DFT results

## rhombohedral AgGa in R-3m
r2SCAN results
Ag 4d projected DOS at the Fermi level (states/eV per Ag atom): 0.040
Ga 4s projected DOS at the Fermi level (states/eV per Ga atom): 0.079
Ga 4p projected DOS at the Fermi level (states/eV per Ga atom): 0.28

## orthorhombic Ca3Si5 in Fdd2
r2SCAN results
Ca 3d projected DOS at the Fermi level (states/eV per Ca atom): 0.15
Si 3p projected DOS at the Fermi level (states/eV per Si atom): 0.18

## tetragonal Hf4CoZn3 in P4/mmm
r2SCAN results
Hf 5d projected DOS at the Fermi level (states/eV per Hf atom): 1.04
Co 3d projected DOS at the Fermi level (states/eV per Co atom): 0.42
Zn 3d projected DOS at the Fermi level (states/eV per Zn atom): 0.015

## triclinic YScMg3 in P-1
r2SCAN results
Y 4d projected DOS at the Fermi level (states/eV per Y atom): 1.36
Sc 3d projected DOS at the Fermi level (states/eV per Sc atom): 1.48

## orthorhombic Pt2MnIn in Pmmn
r2SCAN results
Pt 5d projected DOS at the Fermi level (states/eV per Pt atom): 0.16
Mn 3d projected DOS at the Fermi level (states/eV per Mn atom): 0.18
In 5s projected DOS at the Fermi level (states/eV per In atom): 0.057
In 5p projected DOS at the Fermi level (states/eV per In atom): 0.25

## ZrTiCuIn in P4mm
r2SCAN results
Zr 4d projected DOS at the Fermi level (states/eV per Zr atom): 0.82
Ti 3d projected DOS at the Fermi level (states/eV per Ti atom): 0.69
Cu 3d projected DOS at the Fermi level (states/eV per Cu atom): 0.099
In 5s projected DOS at the Fermi level (states/eV per In atom): 0.010
In 5p projected DOS at the Fermi level (states/eV per In atom): 0.081

## monoclinic La3InO3 in C2/m
r2SCAN results
La 5d projected DOS at the Fermi level (states/eV per La atom): 0.14
La 4f projected DOS at the Fermi level (states/eV per La atom): 0.031
In 5s projected DOS at the Fermi level (states/eV per In atom): 0.013
In 5p projected DOS at the Fermi level (states/eV per In atom): 0.47
O 2p projected DOS at the Fermi level (states/eV per O atom): 0.024

## monoclinic Ca4Ag2Au5 in P2/m
r2SCAN results
Ca 3d projected DOS at the Fermi level (states/eV per Ca atom): 0.30
Ag 4d projected DOS at the Fermi level (states/eV per Ag atom): 0.033
Au 5d projected DOS at the Fermi level (states/eV per Au atom): 0.041

## ScFeGe in Pnma
r2SCAN results
Sc 3d projected DOS at the Fermi level (states/eV per Sc atom): 0.63
Fe 3d projected DOS at the Fermi level (states/eV per Fe atom): 0.90
Ge 4s projected DOS at the Fermi level (states/eV per Ge atom): 0.010
Ge 4p projected DOS at the Fermi level (states/eV per Ge atom): 0.23

## Ni5Rh6Ga in Immm
r2SCAN results
Ni 3d projected DOS at the Fermi level (states/eV per Ni atom): 1.07
Rh 4d projected DOS at the Fermi level (states/eV per Rh atom): 0.97
Ga 4s projected DOS at the Fermi level (states/eV per Ga atom): 0.081
Ga 4p projected DOS at the Fermi level (states/eV per Ga atom): 0.18

## tetragonal BaAuTe2 in I-42d
r2SCAN+rVV10 results
Ba 5d projected DOS at the Fermi level (states/eV per Ba atom): 0.087
Au 5d projected DOS at the Fermi level (states/eV per Au atom): 0.15
Te 5s projected DOS at the Fermi level (states/eV per Te atom): 0.011
Te 5p projected DOS at the Fermi level (states/eV per Te atom): 0.30

## orthorhombic Ba3Pt2Zn9 in Immm
r2SCAN results
Ba 5d projected DOS at the Fermi level (states/eV per Ba atom): 0.82
Pt 5d projected DOS at the Fermi level (states/eV per Pt atom): 0.21
Zn 3d projected DOS at the Fermi level (states/eV per Zn atom): 0.008

## tetragonal ScHf2AuN in P4/mmm
r2SCAN results
Sc 3d projected DOS at the Fermi level (states/eV per Sc atom): 0.39
Hf 5d projected DOS at the Fermi level (states/eV per Hf atom): 0.50
Au 5d projected DOS at the Fermi level (states/eV per Au atom): 0.13
N 2p projected DOS at the Fermi level (states/eV per N atom): 0.039

## Mn4Ir7Ge6 in Im-3m
r2SCAN results
Mn 3d projected DOS at the Fermi level (states/eV per Mn atom): 0.15
Ir 5d projected DOS at the Fermi level (states/eV per Ir atom): 0.37
Ge 4s projected DOS at the Fermi level (states/eV per Ge atom): 0.025
Ge 4p projected DOS at the Fermi level (states/eV per Ge atom): 0.22

## tetragonal Zn2SnSb2 in I4cm
r2SCAN+rVV10 results
Zn 3d projected DOS at the Fermi level (states/eV per Zn atom): 0.009
Sn 5s projected DOS at the Fermi level (states/eV per Sn atom): 0.061
Sn 5p projected DOS at the Fermi level (states/eV per Sn atom): 0.20
Sb 5s projected DOS at the Fermi level (states/eV per Sb atom): 0.013
Sb 5p projected DOS at the Fermi level (states/eV per Sb atom): 0.34

## tetragonal Pd2AuGa in P4/mmm
r2SCAN results
Pd 4d projected DOS at the Fermi level (states/eV per Pd atom): 0.076
Au 5d projected DOS at the Fermi level (states/eV per Au atom): 0.026
Ga 4s projected DOS at the Fermi level (states/eV per Ga atom): 0.095
Ga 4p projected DOS at the Fermi level (states/eV per Ga atom): 0.15

## hexagonal Ca3AgSn3Bi2 in P-62m
r2SCAN+rVV10 results
Ca 3d projected DOS at the Fermi level (states/eV per Ca atom): 0.30
Ag 4d projected DOS at the Fermi level (states/eV per Ag atom): 0.078
Sn 5s projected DOS at the Fermi level (states/eV per Sn atom): 0.098
Sn 5p projected DOS at the Fermi level (states/eV per Sn atom): 0.50
Bi 6s projected DOS at the Fermi level (states/eV per Bi atom): 0.044
Bi 6p projected DOS at the Fermi level (states/eV per Bi atom): 0.42

## monoclinic Ba2InGa2 in C2/c
r2SCAN results
Ba 5d projected DOS at the Fermi level (states/eV per Ba atom): 0.60
In 5s projected DOS at the Fermi level (states/eV per In atom): 0.055
In 5p projected DOS at the Fermi level (states/eV per In atom): 0.42
Ga 4s projected DOS at the Fermi level (states/eV per Ga atom): 0.050
Ga 4p projected DOS at the Fermi level (states/eV per Ga atom): 0.55

## orthorhombic Hf8RuTe6 in Pmmn
r2SCAN results
Hf 5d projected DOS at the Fermi level (states/eV per Hf atom): 0.67
Ru 4d projected DOS at the Fermi level (states/eV per Ru atom): 0.32
Te 5s projected DOS at the Fermi level (states/eV per Te atom): 0.006
Te 5p projected DOS at the Fermi level (states/eV per Te atom): 0.099

## rhombohedral ThPa3O8 in R-3m
r2SCAN results
Th 6d projected DOS at the Fermi level (states/eV per Th atom): 0.052
Th 5f projected DOS at the Fermi level (states/eV per Th atom): 0.079
Pa 6d projected DOS at the Fermi level (states/eV per Pa atom): 0.050
Pa 5f projected DOS at the Fermi level (states/eV per Pa atom): 1.61
O 2p projected DOS at the Fermi level (states/eV per O atom): 0.021

## tetragonal YIr3P in I4mm
r2SCAN results
Y 4d projected DOS at the Fermi level (states/eV per Y atom): 0.23
Ir 5d projected DOS at the Fermi level (states/eV per Ir atom): 0.59
P 3p projected DOS at the Fermi level (states/eV per P atom): 0.16

## MoRhPd in I4mm
r2SCAN results
Mo 4d projected DOS at the Fermi level (states/eV per Mo atom): 1.14
Rh 4d projected DOS at the Fermi level (states/eV per Rh atom): 0.89
Pd 4d projected DOS at the Fermi level (states/eV per Pd atom): 0.41

## orthorhombic Mg3TaRh4 in Pmmm
r2SCAN results
Ta 5d projected DOS at the Fermi level (states/eV per Ta atom): 0.49
Rh 4d projected DOS at the Fermi level (states/eV per Rh atom): 0.31

## Ag2InBi2 in P21/m
r2SCAN+rVV10 results
Ag 4d projected DOS at the Fermi level (states/eV per Ag atom): 0.041
In 5s projected DOS at the Fermi level (states/eV per In atom): 0.084
In 5p projected DOS at the Fermi level (states/eV per In atom): 0.41
Bi 6s projected DOS at the Fermi level (states/eV per Bi atom): 0.038
Bi 6p projected DOS at the Fermi level (states/eV per Bi atom): 0.41